First-principles data

[r²SCAN] GaRuSbO6 (space group P42nm, #102): rms atomic displacement of gallium per Cartesian direction at 298 K = 0.058 Å, rms atomic displacement of ruthenium per Cartesian direction at 298 K = 0.047 Å, rms atomic displacement of antimony per Cartesian direction at 298 K = 0.049 Å, rms atomic displacement of oxygen per Cartesian direction at 298 K = 0.068 Å
[r2SCAN+rVV10] La2Te2S (space group Cmc21, #36): rms atomic displacement of lanthanum per Cartesian direction at 298 K = 0.101 Å, rms atomic displacement of tellurium per Cartesian direction at 298 K = 0.108 Å, rms atomic displacement of sulfur per Cartesian direction at 298 K = 0.100 Å
[r²SCAN] YTiGe (space group I4/mmm, #139): rms atomic displacement of yttrium per Cartesian direction at 298 K = 0.075 Å, rms atomic displacement of titanium per Cartesian direction at 298 K = 0.081 Å, rms atomic displacement of germanium per Cartesian direction at 298 K = 0.076 Å
[r2SCAN+rVV10] CdInSbS (space group R3m, #160): rms atomic displacement of cadmium per Cartesian direction at 298 K = 0.143 Å, rms atomic displacement of indium per Cartesian direction at 298 K = 0.133 Å, rms atomic displacement of antimony per Cartesian direction at 298 K = 0.126 Å, rms atomic displacement of sulfur per Cartesian direction at 298 K = 0.122 Å
[r²SCAN] Rb2UO4 (space group I4/mmm, #139): rms atomic displacement of rubidium per Cartesian direction at 298 K = 0.121 Å, rms atomic displacement of uranium per Cartesian direction at 298 K = 0.071 Å, rms atomic displacement of oxygen per Cartesian direction at 298 K = 0.118 Å
[r2SCAN+U] SrMn(SeO4)2 (space group R-3, #148): rms atomic displacement of strontium per Cartesian direction at 298 K = 0.131 Å, rms atomic displacement of manganese per Cartesian direction at 298 K = 0.099 Å, rms atomic displacement of selenium per Cartesian direction at 298 K = 0.088 Å, rms atomic displacement of oxygen per Cartesian direction at 298 K = 0.120 Å
[r²SCAN] α-Fe6Ga5: rms atomic displacement of iron per Cartesian direction at 298 K = 0.078 Å, rms atomic displacement of gallium per Cartesian direction at 298 K = 0.088 Å
[r2SCAN+rVV10] Cs2YbCl4 (space group I4/mmm, #139): rms atomic displacement of cesium per Cartesian direction at 298 K = 0.173 Å, rms atomic displacement of ytterbium per Cartesian direction at 298 K = 0.118 Å, rms atomic displacement of chlorine per Cartesian direction at 298 K = 0.181 Å
[r²SCAN] weberite-type Sm3TaO7 (space group C2221, #20): rms atomic displacement of samarium per Cartesian direction at 298 K = 0.070 Å, rms atomic displacement of tantalum per Cartesian direction at 298 K = 0.059 Å, rms atomic displacement of oxygen per Cartesian direction at 298 K = 0.088 Å
[r²SCAN] Sc2P3N7 (space group P-421m, #113): rms atomic displacement of scandium per Cartesian direction at 298 K = 0.068 Å, rms atomic displacement of phosphorus per Cartesian direction at 298 K = 0.051 Å, rms atomic displacement of nitrogen per Cartesian direction at 298 K = 0.069 Å
[r2SCAN+rVV10] Sr2ZnBiP (space group P21/m): rms atomic displacement of strontium per Cartesian direction at 298 K = 0.116 Å, rms atomic displacement of zinc per Cartesian direction at 298 K = 0.120 Å, rms atomic displacement of bismuth per Cartesian direction at 298 K = 0.112 Å, rms atomic displacement of phosphorus per Cartesian direction at 298 K = 0.106 Å
[r²SCAN] CrThS3 (space group Pnma): rms atomic displacement of chromium per Cartesian direction at 298 K = 0.109 Å, rms atomic displacement of thorium per Cartesian direction at 298 K = 0.084 Å, rms atomic displacement of sulfur per Cartesian direction at 298 K = 0.090 Å
[r2SCAN+rVV10] Ba6PdS5 (space group C2/m): rms atomic displacement of barium per Cartesian direction at 298 K = 0.104 Å, rms atomic displacement of palladium per Cartesian direction at 298 K = 0.134 Å, rms atomic displacement of sulfur per Cartesian direction at 298 K = 0.108 Å
[r2SCAN+rVV10] MgMn2Te4 (space group Fd-3m): rms atomic displacement of magnesium per Cartesian direction at 298 K = 0.129 Å, rms atomic displacement of manganese per Cartesian direction at 298 K = 0.123 Å, rms atomic displacement of tellurium per Cartesian direction at 298 K = 0.123 Å
[r²SCAN] Ca6GeO8 (space group Fm-3m, #225): rms atomic displacement of calcium per Cartesian direction at 298 K = 0.073 Å, rms atomic displacement of germanium per Cartesian direction at 298 K = 0.059 Å, rms atomic displacement of oxygen per Cartesian direction at 298 K = 0.074 Å
[r²SCAN] Zr2SnC MAX phase: rms atomic displacement of zirconium per Cartesian direction at 298 K = 0.058 Å, rms atomic displacement of tin per Cartesian direction at 298 K = 0.085 Å, rms atomic displacement of carbon per Cartesian direction at 298 K = 0.067 Å